Simulation summary

With DFT-r2SCAN, we obtain for AgGa2NaS4 (I-4) a theoretical lowest direct band-gap energy E_dir of 2.284 eV.
Calculations on AlAs4Ga2In (I-4) with DSH yield a theoretical lowest direct band-gap energy E_dir of 1.559 eV.